DFT results

With MACE-MPA-0 (machine-learned potential), we obtain for In2AlAs2Sb (P3m1, #156) a shear modulus (Hill average) of 20.35 GPa, a Young's modulus (Hill average) of 53.61 GPa, an elastic constant C11 of 80.13 GPa, an elastic constant C12 of 33.98 GPa, an elastic constant C13 of 30.22 GPa and an elastic constant C33 of 90.27 GPa.
With PET-OMAD-S (machine-learned potential), we obtain for TaNbN2 (Pmc21) a shear modulus (Hill average) of 62.73 GPa, a Young's modulus (Hill average) of 172.6 GPa, a Poisson's ratio (Hill average) of 0.376, a longitudinal speed of sound in a polycrystal of 5.651 km/s, a transverse speed of sound in a polycrystal of 2.519 km/s and an elastic Debye temperature of 362.9 K.
Calculations on SrMgAu2In2 (P-3m1, #164) with SevenNet-0 (machine-learned potential) yield a shear modulus (Hill average) of 7.27 GPa, a Young's modulus (Hill average) of 20.80 GPa, an elastic constant C11 of 78.28 GPa, an elastic constant C12 of 69.41 GPa, an elastic constant C13 of 35.05 GPa and an elastic constant C33 of 50.64 GPa.
Calculations on ordered HgS0.25Te0.75 (P3m1, #156) with PET-OMat-S (machine-learned potential) yield a shear modulus (Hill average) of 13.13 GPa, a Young's modulus (Hill average) of 35.07 GPa, an elastic constant C11 of 53.38 GPa, an elastic constant C12 of 29.71 GPa, an elastic constant C13 of 22.69 GPa and an elastic constant C33 of 62.85 GPa.
Calculations on Yb2BiTe (R-3m, #166) with GGA-PBEsol yield a shear modulus (Hill average) of 21.55 GPa, a Young's modulus (Hill average) of 55.54 GPa, an elastic constant C11 of 68.71 GPa, an elastic constant C12 of 26.95 GPa, an elastic constant C13 of 34.54 GPa and an elastic constant C33 of 64.15 GPa.
Calculations on TiIrAl4 (Cmmm, #65) with SevenNet-l3i5 (machine-learned potential) yield a shear modulus (Hill average) of 44.54 GPa, a Young's modulus (Hill average) of 117.3 GPa, a Poisson's ratio (Hill average) of 0.317, a longitudinal speed of sound in a polycrystal of 5.587 km/s, a transverse speed of sound in a polycrystal of 2.893 km/s and an elastic Debye temperature of 367.2 K.
With GGA-PBEsol, we obtain for YAlO2S (P4mm, #99) a shear modulus (Hill average) of 68.60 GPa, a Young's modulus (Hill average) of 174.1 GPa, an elastic constant C11 of 248.4 GPa, an elastic constant C12 of 111.4 GPa and an elastic constant C13 of 65.54 GPa.
Calculations on RhClBr2 (C2/m, #12) with rVV10 yield a shear modulus (Hill average) of 12.06 GPa, a Young's modulus (Hill average) of 31.32 GPa, a highest zone-centre vibration of the computed cell of 281.1 cm⁻¹ and a Poisson's ratio (Hill average) of 0.298.
With PET-MAD-S 1.6 (machine-learned potential), we obtain for CsAlSbH (R3m) a shear modulus (Hill average) of 17.42 GPa, a Young's modulus (Hill average) of 42.92 GPa, an elastic constant C11 of 56.49 GPa, an elastic constant C12 of 21.49 GPa, an elastic constant C13 of 11.12 GPa and an elastic constant C33 of 44.00 GPa.
Calculations on Hf2NbZn (P4/mmm, #123) with PET-OMAD-S (machine-learned potential) yield a shear modulus (Hill average) of 20.58 GPa, a Young's modulus (Hill average) of 58.09 GPa, an elastic constant C11 of 121.9 GPa, an elastic constant C12 of 120.8 GPa, an elastic constant C13 of 94.02 GPa and an elastic constant C33 of 123.1 GPa.
Calculations on MgInSc2Ni (Cmcm, #63) with MACE-MPA-0 (machine-learned potential) yield a shear modulus (Hill average) of 29.96 GPa, a Young's modulus (Hill average) of 77.23 GPa, a highest zone-centre vibration of the computed cell of 232.0 cm⁻¹, a Poisson's ratio (Hill average) of 0.289, a longitudinal speed of sound in a polycrystal of 4.603 km/s and a transverse speed of sound in a polycrystal of 2.508 km/s.
With SevenNet-l3i5 (machine-learned potential), we obtain for Au2Pd3In (P-6m2) a shear modulus (Hill average) of 18.79 GPa, a Young's modulus (Hill average) of 53.61 GPa, an elastic constant C11 of 153.1 GPa, an elastic constant C12 of 122.3 GPa, an elastic constant C13 of 96.53 GPa and an elastic constant C33 of 159.7 GPa.